Simulation summary

bare Ru(0001), full inhibitor layer of diethyl sulfide (bound by Et2S → C2H5S* + C2H5*), 1.57 nm² cell, 2.5 molecules per nm² by optB88-vdW//r2SCAN+rVV10 (remark: r2SCAN+rVV10 missed its lab check on layers' densities and losses; this form may be reached only by further steps) -> average reaction energy per molecule -2.48 eV, reaction energy of putting back the most weakly held molecule -2.35 eV